| Compound | Space group | Method | Result |
|---|---|---|---|
| rhombohedral cesium calcium tantalum chloride Cs$_2$CaTa$_6$Cl$_{18}$ | R$\bar{3}$ | r²SCAN shifted to the HSE06 gap | ordinary index n$_o$ at 589 nm (E ⊥ c) 3.86; refractive index at 589 nm for light polarized along c 3.62 |
| monoclinic Na$_3$Ca$_2$SbS$_6$ | C2/m | r²SCAN shifted to the HSE06 gap | RI at 589 nm (37° from the c axis) 2.48; principal refractive index at 589 nm (18° from a) 2.74; refractive index along the b axis at 589 nm 2.75 |